Calculated properties

Compound  Space group  Case  Functional  Remark  Result
amorphous In-Zn-O with In:Zn = 5:1  -  O atom (bonded to 4 In at 2.17 to 2.30 Å), defect-free quenched configuration #6  r2SCAN meta-GGA  such values missed their lab check; a learned potential made the glass  ¹⁷O C_Q 3.45 MHz; asymmetry parameter of the nuclear quadrupole interaction 0.61
baddeleyite (ZrO2)  -  Ru_Zr defect, charge +2, spin 1, about C1 symmetry, nucleus: O with 1 Ru at 2.03 Å and 3 Zr at 2.23 to 2.40 Å, 2.03 Å from the atom with the most spin  r2SCAN on HSE06 geometries  the ground state is unsure  electric quadrupole interaction constant eQV_zz/h of O-17 -5.63 MHz; atomic spin population (Voronoi partitioning) 0.090 electrons
dangling bond on an N atom bonded to three Al, near the Al2O3–Al0.25Ga0.75N(0001) interface  -  1.1 Å into the Al0.25Ga0.75N from interface 2, the N face, (000-1), of Al0.25Ga0.75N against Al2O3, total charge 0, reaction: N-H → bare N + H on a nearby anion  HISS  one path at one site in one model; not checked against measurements  forward reaction barrier 1.79 eV; Ea,rev 0.49 eV; reaction energy ΔEr (EFS − EIS) 1.30 eV
GeO2 glass  -  reaction Ge-O + HBr → Ge-Br + H-O of one molecule with one Ge-O bond, molecule-free starting geometry, one bond chosen for a low-lying saddle point: length 1.74 Å, target Ge attached to 4 O, departing O attached to 2 Ge at 131° relative to the bond  r2SCAN+rVV10  a learned potential made the glass  atoms-in-molecules (AIM) charge on the Ge undergoing attack 2.50 e; net atomic charge of the leaving O from Bader analysis -1.26 e
near-interface V_In at the cation-terminated In0.5Ga0.5As(001)/Al2O3 interface  -  in In0.5Ga0.5As, 0.3 Å from Al2O3/In0.5Ga0.5As interface 2, lower cation-terminated In0.5Ga0.5As(001) face, site coordinated by 2 As and 3 O  HSE06 hybrid DFT  one site in one model; this method missed its lab check  isotropic part of the 75As hyperfine tensor at the atom with the largest spin, charge state +2 39.7 MHz
H at an interstitial site in amorphous In-Sn-Zn oxide (In:Sn:Zn = 3:1:2 at. ratio)  -  site average  DD-PBE0 + transition-state theory with r2SCAN prefactors  a learned potential made the glass; not checked against measurements  log10 of the proton hop rate (s⁻¹) to another O, lowest-barrier hop, charge state +1, 100 °C 5.8; log10 of the proton hop rate (s⁻¹) to another O, lowest-barrier hop, charge state +1, 250 °C 7.8; log10 of the proton hop rate (s⁻¹) to another O, lowest-barrier hop, charge state +1, 400 °C 8.9
amorphous multicomponent oxide with In, Ga and Zn cations in a mole ratio of 2:1:3  -  H atom (of a hydroxyl; nearest O at 0.972 and 2.11 Å; its O has Ga at 2.04 Å (which has 5 O), Zn at 2.17 Å (6 O), In at 2.36 Å (5 O)) at interstitial H (charge +1; as a hydroxyl; nearest metals Ga at 2.5 Å, In at 2.5 Å, Ga at 2.8 Å, Zn at 2.9 Å and In at 2.9 Å)  HSE06 on r2SCAN geometries  such values missed their lab check, which had only other elements; a learned potential made the glass  C_Q(²H) 0.277 MHz; asymmetry parameter of the nuclear quadrupole interaction 0.07
monolayer AgInP2Se6 in the CuInP2S6 structure  -  paraelectric phase, on the ferroelectric lattice  r2SCAN meta-GGA  not checked against measurements; it has no polar well  energy relative to the polar phase -0.02 meV per 10-atom cell
Ga2O3 in the amorphous phase  -  Ga atom (neighbours O at 1.82, 1.87, 1.97 and 1.98 Å; nearest metal Ga at 2.67 Å; 3.84 Å from the defect) at an O vacancy (charge +1; the missing O was bonded to 3 Ga; nearest metals Ga at 1.9 Å, Ga at 2.2 Å, Ga at 3.1 Å, Ga at 3.1 Å and Ga at 3.2 Å)  r2SCAN meta-GGA  not checked against measurements; a learned potential made the glass; this method's Ga and In couplings were 30 to 70% too small in two measured radicals; the isotropic part lacks core polarization; this form is never the stable one in HSE06  isotropic component of the ⁶⁹Ga hyperfine coupling tensor 757 MHz; ⁶⁹Ga principal hyperfine coupling (smallest in magnitude) 723 MHz; gallium-69 principal hyperfine parameter A of intermediate magnitude 724 MHz; largest-magnitude principal value of the ⁶⁹Ga hyperfine tensor 823 MHz
cubic Y2O3  -  (Ca_Y + N_O) complex, charge +3, C1 symmetry, local vibrational mode: the highest of 3  r2SCAN meta-GGA  its lab check passed, but had no case like this  ν_harm(¹⁵N) − ν_harm(¹⁴N) for isotopic substitution of the defect N -21.4 cm⁻¹
Si2N2O glass  -  reaction Si-O + H2S → Si-SH + H-O of one molecule with one Si-O bond, initial state with the molecule beside one typical 1.61 Å bond, which joins the target Si (neighbors: 1 O, 3 N) to the leaving O (neighbors: 2 Si, bond angle 163°)  r2SCAN+rVV10  a learned potential made the glass; other bonds change too  interatomic distance from the attacked Si center to the leaving-group O 1.63 Å; Si–S_mol distance at the attacked Si 3.21 Å; distance d(S–H) between the molecule's S and the H being transferred 1.35 Å; distance of the transferred hydrogen atom from the leaving oxygen atom 3.87 Å
the transition state of the gas-phase protolysis TiCpCl3 + CH3OH → Ti(CH3O)Cl3 + CpH  -  singlet path  ωB97X-D3(BJ)  -  interatomic distance R(H-C) of the incipient bond 1.40 Å; MBO of the forming H–C bond 0.48
ordered Hf0.5Zr0.5O2  Pc  (La_Hf + Va_O) complex, ordered phase of the alloy, minimum-energy defect configuration at each q  HSE06 hybrid DFT  the supercell may bias an open shell's anisotropy; not checked against measurements  algebraically smallest eigenvalue of Pij, the elastic dipole tensor, in the 0 charge state (positive if the crystal expands) 9.8 eV; second-largest principal component of the elastic dipole tensor for charge state 0 (positive if the defect expands the lattice) 12.5 eV; largest eigenvalue of the defect force-dipole tensor at charge 0 (positive when the defect expands the lattice) 14.5 eV
the aqueous reaction SiH(CH3)3 + H2O → Si(OH)(CH3)3 + H2  -  undissociated molecules at 1 mol/L in pure water, no explicit solvent  LC-ωPBE-D3(BJ)/SMD//B3LYP-D4  checked against only a few measurements  reaction free energy at 25 °C -74.2 kJ mol⁻¹
amorphous In-Zn-O with In:Zn = 2:1  -  Zn atom (bonded to 4 O; 3.01 Å from the defect) at interstitial H (charge -1; as H on metal; nearest metals In at 1.8 Å, Zn at 2.2 Å, Zn at 2.5 Å, In at 2.7 Å and In at 3.0 Å)  LAK on r2SCAN geometries  such values missed their lab check; a learned potential made the glass; usually not the lowest form at this charge; includes a lasting rearrangement of the glass  C_Q(⁶⁷Zn) 24.0 MHz
amorphous In-Ga oxide (In:Ga = 1:1)  -  O atom (bonded to 1 In and 2 Ga at 1.84 to 2.18 Å) (the lower in coupling of 2 such), defect-free, quenched sample 7  HSE06 on r2SCAN geometries  such values missed their lab check; a learned potential made the glass  ¹⁷O C_Q 4.89 MHz
gas-phase reaction HfCp2Cl2 + cyclo[CH2SiH2CH2SiH2] → Hf(CH2SiH2CH2SiH2(cyclo[CHCHCHCHCH]))CpCl2  -  second reactant: a molecular model of a carbosilane ring of two Si; surface modeled: a low-k organosilicate  ωB97X-D3(BJ)  -  Hf Hirshfeld charge (product) 0.58 e; Hirshfeld atomic charge of the silicon at the reaction centre in the product 0.34 e
reaction of adsorbed Pt(CH2CHCH2) with adsorbed O to give adsorbed Pt and adsorbed CH2CH(CH2)O on the (111) surface of platinum  -  -  optB88-vdW//rev-vdW-DF2  the same calculation in rev-vdW-DF2 missed its lab check; the saddle has no imaginary mode on a rigid slab; the saddle is only one stage's, and another may be higher; the barrier may be too low, as DFT didn't follow the whole path; DFT didn't follow the whole path  barrier height from the separately adsorbed reactants 2.21 eV
gaseous Fe(acac)  -  name: (acetylacetonato)iron  CCSD(T)//ωB97X-D3(BJ)  not checked against measurements; a ground state's spin is unsure  IP_vert 6.66 eV; first adiabatic ionization energy 6.24 eV
Ru(C2H5)Cp(CO)2 adsorbed on Ru(10-15) precovered with 11.8 H per nm²  -  A = 1.69 nm²  RPBE//rev-vdW-DF2  the same calculation in rev-vdW-DF2 missed its lab check on clean surfaces; it binds differently on the clean surface  ΔΔE_ads vs. clean surface (positive = weaker binding) 1.37 eV
molybdenum carbide (Mo2C)  Pbcn  Na diffusion via vacancies, replacing molybdenum, paired with a molybdenum vacancy, axes a < c < b, rich limits from the pure elements or spontaneous vacancy formation, competing compounds not considered  PBEsol on r2SCAN geometries  the same calculation in r2SCAN missed its lab check; diffusion in real samples may be far faster  Mo-rich activation energy for diffusion via equilibrium vacancies 5.69 eV; C-rich activation energy for diffusion via equilibrium vacancies 5.39 eV
HI* → H* + I* on Si-terminated tetragonal WSi2(112) with 14.5 preadsorbed O atoms per nm²  -  A = 1.24 nm²  harmonic transition-state theory on rev-vdW-DF2  this method missed its lab check on clean surfaces' barriers; the layer has a lower arrangement that the search missed; the barrier may be too high, as the path starts above the reactants' lowest state; the surface itself rearranges; the layer rearranges into a higher form than its reference, and a lower one may exist; may include a further rebuilding of the surface  log₁₀ of the reaction probability per gas-surface collision at 300 °C, without blocking by the layer -16.1
freestanding (101)-oriented tetragonal ZrO2 (P42/nmc) thin film with a thickness of 6 cation layers  -  hkl for a 3.6 × 3.6 × 5.2 Å cell, adsorbate-free, 1 Zr → Zn substitution + 1 O vacancy per 45 Å² cell, Zn in cation layer 2 (surface = 1)  one-shot HSE06 on r2SCAN+rVV10 orbitals and geometries  not checked against measurements  energy of solution with wurtzite ZnO as reactant and monoclinic ZrO2 as product 0.437 eV per Zn
gaseous Hf(MeCp)2(OMe)  -  name: methoxobis(methylcyclopentadienyl)hafnium  binary-encounter-Bethe (BEB) theory on G0W0 levels//ωB97X-D3(BJ)  not checked against measurements  electron collisional ionisation rate coefficient in a Maxwellian plasma with kT_e = 2 eV 3.5e-15 m³/s; electron collisional ionisation rate coefficient in a Maxwellian plasma with kT_e = 3 eV 1.6e-14 m³/s; electron collisional ionisation rate coefficient in a Maxwellian plasma with kT_e = 5 eV 7.6e-14 m³/s; electron collisional ionisation rate coefficient in a Maxwellian plasma with kT_e = 10 eV 3.3e-13 m³/s